Simulation summary

- La₂Pt₃As (space group Fmmm), P_{As}, substitution level 1/6: HSEsol electronic density of states near the Fermi level (within about 0.4 eV) 0.350 states/eV per atom